Simulation summary

We ran r²SCAN+rVV10 on 1,2,4-triazole adsorbed on α-cristobalite SiO2(101) with 2.4 OSiMe3 and 2.4 OH per nm² (molecular adsorption, coverage 0.61 nm⁻²) (remark: distant slab atoms move, so it may depend on the cell's size; one of several forms of this termination) and found that its distortion energy of the surface on adsorption is 0.24 eV, its E_def(adsorbate) is 0.02 eV, its adsorbate-surface interaction energy relative to the deformed fragments is -1.16 eV and its nonlocal correlation contribution to the adsorption energy (dispersion) is -0.33 eV.
We ran r²SCAN on Cd on Ru's site at the I1 stacking fault on (0001) in Ru (P63/mmc) (remark: not checked against measurements; the reference site may not be converged) and found that its segregation energy at the site closest to the fault plane (negative = bound) is -0.540 eV.
We ran HSE06 on a Ni dopant on a Hf site in monoclinic hafnium dioxide (P21/c) (ground-state structure at each charge state q) (remark: the spin is unsure; the supercell may bias an open shell's anisotropy; not checked against measurements) and found that its algebraically smallest eigenvalue of P_ij, the elastic dipole tensor, in the -1 charge state with E_F at the valence-band edge (positive if the crystal expands) is -9.4 eV, its middle principal elastic dipole moment at charge -1, Fermi level at VBM (sign convention: positive expands the crystal) is -2.4 eV and its largest principal value of the elastic dipole tensor in charge state -1 with the Fermi level at the VBM (positive for lattice expansion) is 0.1 eV.
When the reaction [CHO2]* + MoO2Cl2 → Cl* + [CHO2]MoO2Cl* at a full inhibitor layer of HCOOH (bound by HCOOH + OH* → CHO2* + H2O; 4.5 per nm²) on a-Al2O3 with a surface OH coverage of 7.2 per nm² (1.11 nm² supercell, gas pressure 10 Pa) is calculated with transition-state theory on optB88-vdW//r²SCAN+rVV10 (remark: not checked against measurements; an unconfirmed saddle; one patch of a glass that a learned potential made; the slab has a lower form; with estimated vibrations), the log10 of the rate constant from the adsorbed state in s⁻¹ at 400 °C is 1.9.
We ran HISS on interstitial Ga in IGZO (P2/m) (ordered cations, spin moment of 1 μB in the +2 charge state and 0 μB in the +1 charge state, with the +1 state in a metastable geometry) (remark: one charge is never the lowest (negative U); the same atoms are lower as another defect; such values missed their lab check) and found that its emission FWHM at 0 K for hole capture in charge state +1 is 0.57 eV.
When a bilayer of MoSSe (Se-Mo-S from the bottom) on WSe2 in AbA CaC stacking (sites lettered from the bottom, anions in capitals, strained to a common lattice) is calculated with HSE06 on r²SCAN+rVV10 geometries (remark: not checked against measurements), the valence-band maximum (VBM) at K vs. vacuum above the slab is -6.199 eV, the share of the VBM partial charge density in layer 1 from the bottom is 99 %, the share of the VBM partial charge density in layer 2 from the bottom is 1 %, the conduction band minimum at K relative to the top vacuum level is -4.585 eV, the CBM weight on layer 1 from the bottom is 0.00 % and the CBM weight on layer 2 from the bottom is 100 %.
When the reaction Mo((CH3)3CN)2(N(CH3)2)2* → Mo(CH3C(CH2)(CH3)N)((CH3)3CN)(N(CH3)2)2* + H* on Mo(110) precovered with 3.4 C2H5 per nm² (1.75 nm² cell) is calculated with rev-vdW-DF2 (remark: the layer rearranges into a higher form than its reference, and a lower one may exist), the C-H bond length in the transition state (breaking bond) is 1.54 Å, the abs(ν_imag) at the TS, rigid slab is 1114 1/cm, the net adsorbate charge at the transition state from Bader analysis is -2.01 e and the ZPE correction to the forward barrier is -0.19 eV.
We ran rev-vdW-DF2 on the reaction CN* → C* + N* on Si-terminated tetragonal WSi2(112) (remark: this method missed its lab check; a much lower path may exist) and found that its forward activation barrier from the adsorbed reactant is 2.07 eV.
When an In atom (bonded to 5 O at 2.03 to 2.27 Å) in amorphous In-Ga-Zn-O (In:Ga:Zn = 3:2:1) (defect-free quenched configuration #2) is calculated with HSE06 on r²SCAN geometries (remark: such values missed their lab check, which had only other elements; a learned potential made the glass), the ¹¹⁵In C_Q is 131 MHz.
We ran PBE0-D3(BJ)//ωB97X-D3(BJ) on the dissociation of WF2(OH) into WF(OH) and F in the gas phase (remark: not checked against measurements; a ground state's spin is unsure) and found that its dissociation energy at 0 K is 5.48 eV.
When an m-ZrO2 (110) slab in vacuum (P21/c, 5 cation layers) (clean surface) is calculated with r²SCAN+rVV10 (remark: not checked against measurements; the k-mesh can miss a band edge), the electron affinity from the bulk band edge for the surface with the higher vacuum level is 2.02 eV and the χ (bulk CBM, lower-E_vac side) is 1.99 eV.
When W at an interstitial site in silicon (1 × 10²⁰ neutral defects per cubic centimeter) is calculated with r²SCAN + T-matrix and Boltzmann transport (remark: this method missed its lab check), the lattice contribution to the thermal conductivity at 200 K is 61.8 W/(m·K), the lattice contribution to the thermal conductivity at 400 K is 39.1 W/(m·K) and the lattice contribution to the thermal conductivity at 600 K is 29.8 W/(m·K).
We ran harmonic transition-state theory on rev-vdW-DF2 on the reaction AlI* + H* → Al* + HI* on Al/Rh-terminated RhAl(110) (remark: this method missed its lab check on barriers; probably too high; only an estimate, as no saddle converged) and found that its log10 of the forward rate constant in site⁻¹ s⁻¹ at 200 °C and unit coverages is -11.1, its log10 of the forward rate constant in site⁻¹ s⁻¹ at 300 °C and unit coverages is -6.6, its log10 of the forward rate constant in site⁻¹ s⁻¹ at 400 °C and unit coverages is -3.5 and its log10 of the reverse rate constant in s⁻¹ at 300 °C, per site at unit coverages is 9.1.
When Cu at an interstitial site in α-quartz germanium oxide (P3121) is calculated with DD-RSH-CAM, the closest copper–oxygen distance, charge state +3 is 1.87 Å, the closest copper–oxygen distance, charge state +2 is 1.89 Å, the closest copper–oxygen distance, charge state +1 is 1.92 Å and the closest copper–oxygen distance, charge state 0 is 1.84 Å.
We ran r²SCAN with HSE06 band edges on Al at an interstitial site in beta-silicon nitride (P63/m) (remark: a lower state may be missing; a charge may not be stable; a further charge may be stable; the carriers may be the host's own) and found that its minimum stable charge state is -5 e.
When Sc5Re2C7 (Cmmm) (geometry optimized at the r²SCAN level, axis convention c < a < b) is calculated with r²SCAN with spin–orbit coupling + Boltzmann transport with a constant mean free path (remark: the same calculation in r2SCAN missed its lab check; so anisotropic that a polycrystal's value can lie far from the mean), the single-band carrier concentration at 295 K from the absolute value of the mean R_H is 0.956 ×10²² cm⁻³ and the ratio of Hall mobility to mean free path (in nm) at 295 K is 2.28 cm²/Vs.